DFT results

1. monoclinic KRbLaYTe2S2 (P2/m, No. 10): PBEsol enthalpy of formation -1.62 eV/atom
2. Pt2CoAl3 (P4/mmm): MS0 enthalpy of formation -0.93 eV/atom
3. tetragonal MgCuPd2 (P4/mmm, No. 123): PBEsol enthalpy of formation -0.45 eV/atom
4. triclinic RuSi4P4 (P1, No. 1): rSCAN (remark: doubtful: it includes the strain energy of another functional's geometry) enthalpy of formation -0.40 eV/atom
5. tetragonal Ge2HfO4 (P4_2/mbc, No. 135): N12 (remark: doubtful: it includes the strain energy of another functional's geometry) enthalpy of formation -2.14 eV/atom
6. orthorhombic Fe6Ni3SiGe2 (Imm2, No. 44): HSE06 enthalpy of formation -0.24 eV/atom
7. CsBrF (I4/mmm): HSE06 enthalpy of formation -1.89 eV/atom
8. cubic IrSn2 (Fm-3m, No. 225): rSCAN (remark: doubtful: it includes the strain energy of another functional's geometry) enthalpy of formation -0.32 eV/atom
9. BaSr2Ca2Mg (I-4m2): LDA (remark: doubtful: it includes the strain energy of another functional's geometry) enthalpy of formation 0.03 eV/atom
10. rhombohedral SnSi4Ge5 (R3m, No. 160): AM05 (remark: doubtful: it includes the strain energy of another functional's geometry) enthalpy of formation 0.06 eV/atom
11. hexagonal MgCuP (P6_3mc, No. 186): PBEsol enthalpy of formation -0.42 eV/atom
12. Ti6Sc2O (P-3m1): LDA enthalpy of formation -0.68 eV/atom
13. rhombohedral MgCdSTe (R3m, No. 160): BEEF-vdW enthalpy of formation -0.85 eV/atom
14. Nb2CSb MAX phase: PBEsol enthalpy of formation -0.50 eV/atom
15. W3Hg (Pm-3n): PBEsol enthalpy of formation 0.52 eV/atom
16. orthorhombic Mo3Rh5 (Amm2, No. 38): PBEsol enthalpy of formation -0.24 eV/atom